At the GGA-PBEsol level, Al8NP7 (space group P-4m2) shows a hole effective mass (harmonic mean over directions) of 0.491 m_e, a G_VRH of 49.69 GPa, an isotropic Young's modulus in the Voigt–Reuss–Hill (VRH) scheme of 126.8 GPa, a C11 of 173.2 GPa and a C12 of 38.83 GPa.

At the HSE06 level, orthorhombic Hf₃WN₄ (space group Cmmm, No. 65) shows a calculated band gap of 0.0 eV.

At the r²SCAN level, monoclinic Ca₂N₂S (space group C2/c, No. 15) (+1.6% [010] uniaxial strain, lateral dimensions fixed) shows a frequency of the lowest Γ-point optical mode (negative values denote imaginary frequencies) of 92.65 cm⁻¹.

According to r²SCAN, orthorhombic CsRbPbBrI₃ (space group Imm2, No. 44) has a V/N of 50 Å^3/atom.